| formula | space group | case | method | remark | electron affinity [eV] |
|---|---|---|---|---|---|
| (100) B3Sb2As surface | Imm2 | 7.2 Å thin film | optB86b-vdW | - | 4.74 |
| (11-20) BAlN2 surface | P3m1 | 4.3 Å thin film | hybrid DFT (HSE06) | - | 2.61 |
| (11-20) ordered Cd0.5Hg0.5Te surface | P3m1 | 4.6 Å thin film | DFT (PBEsol) | - | 3.45 |
| (100) KZnBi surface | P4/nmm | 4.7 Å thin film | rSCAN | - | 2.83 |
| Si | C2/m | (100) surface, 10.4 Å film, hydrogen-capped | DFT (PBE) | - | 3.72 |
| (010) ordered In0.25Ga0.75P surface | Cm | 7.8 Å thin film | PBE0@PBE | - | 3.50 |
| ordered HfSnS1.5Se2.5 | Cm | nanosheet, 2-layer stack | r²SCAN+D3(BJ) | doubtful | 5.19 |
| (11-20) ordered Sc0.5Al0.5N surface | P3m1 | 6.7 Å thin film | DFT (PBE) | - | 2.18 |